ordered Cs0.25Rb1.75Te [Pm, #6] by DFT-HSE06 → theoretical band gap 2.50 eV
yttrium copper selenide YCuSe2 [Pnma, #62] by DFT-PBEsol → lowest optical phonon at the zone centre (negative if imaginary) 31.15 cm⁻¹
Mg5TiGa2 [C222] by MACE-MPA-0 (machine-learned potential) (remark: without LO-TO splitting) → top optical phonon 272 cm⁻¹
rubidium thallium bromide Rb4TlBr5 [I4, #79] by DFT (LDA) → volume 36.8 Å³ per atom
potassium yttrium bismuth selenide K2YBiSe4 [P2/m, #10] by DD-PBE0 → theoretical band gap 2.70 eV
aluminum gallium selenide AlGaSe5 [I-4, #82] by DFT-PBEsol → volume 23.8 Å³ per atom
Cd6SeS5 [P-62m] by DFT-PBEsol → bulk modulus 80 GPa
chalcopyrite ZnSnAs2 [I-42d], +0.5% biaxial strain in the (001) plane by DFT-r2SCAN → energy relative to the unstrained cell 0.360 meV/atom, mean in-plane stress, positive in tension 0.461 GPa
HfZr3C4 [Pm-3m] by DFT-r2SCAN → energy of formation -1.08 eV per atom
ordered Ge0.5Si4.5C [Pmm2, #25], uniaxial strain ∥ [100]: +2.4% by DFT-HSE06 → volume 16.7 Å³ per atom
CsHO [Cmc21, #36], +1.5% equibiaxial strain in (001) by DFT-PBEsol → lowest optical phonon at the zone centre (negative if imaginary) 55.51 cm⁻¹, mean electronic relative permittivity 3.094, long-wavelength refractive index (mean over directions) 1.759
AuCu3 [P63/mmc] by DFT (LDA) → energy of formation -0.04 eV per atom [experimental value: AuCu3 (phase not stated): formation enthalpy = -27.5 kJ/mol, or -0.0712 eV/atom (298 K)]
ordered Sn0.25Si0.75 [Cmcm, #63] by DFT-HSE06 → density of states within about 0.2 eV of the Fermi level 0.069 states/eV per atom
Pd3Cu5 intermetallic [Cmmm, #65], uniaxial strain ∥ [001]: +1.6% by DFT-PBEsol → lowest optical phonon at the zone centre (negative if imaginary) 69.51 cm⁻¹
As2Cs3Ga3H3Sb [R3, #146] by DFT-PBEsol → bulk modulus 31 GPa
Pt2Si2SO5 [Cm] by DFT-PBEsol (remark: doubtful: it includes the strain energy of another functional's geometry) → energy of mixing from PtSiS3 and PtSiO3 in the C2/m structure 134.4 meV/atom